Computed values

compound  symmetry  theory  remark  formation energy [eV/atom]
Nb3TaCo4Si4  Pmm2  PET-OMat-S (machine-learned potential)  -  -0.3
Ag7InSn2  C2/m  vdW-DF-cx  doubtful: it includes the strain energy of another functional's geometry  0.0